Computed values

alpha-Al2O3 (space group R-3c), Ga on Al's site next to Y on Al's site, charge +1, spin 1/2, about C1 symmetry, nucleus: Al with 6 O at 1.84 to 1.98 Å, 1.87 Å from the atom with the most spin; hybrid DFT (HSE06) (remark: the isotropic part lacks core polarization); ²⁷Al principal hyperfine constant Aii (smallest in magnitude) -18.5 MHz; ²⁷Al principal hyperfine constant Aii (middle in magnitude) -20.9 MHz; principal ²⁷Al hyperfine coupling of largest magnitude -21.5 MHz
wurtzite AlN (space group P63mc), Si on Al's site next to a vacancy of N, charge +1, spin 1/2, about Cs symmetry, nucleus: Al with 3 N at 1.87 to 1.89 Å, 3.2 Å from the atom with the most spin; hybrid DFT (HSE06) (remark: the isotropic part lacks core polarization); ²⁷Al principal hyperfine constant Aii (smallest in magnitude) 54.4 MHz; ²⁷Al principal hyperfine constant Aii (middle in magnitude) 54.9 MHz; principal ²⁷Al hyperfine coupling of largest magnitude 77.2 MHz